| formula | symmetry | method | calculated electronic band gap [eV] | measured |
|---|---|---|---|---|
| AlPO4 (aluminium orthophosphate) | No. 9 | DD-r2SCANH | 10.39 | AlPO4 (phase not stated): optical gap = 8.1 eV |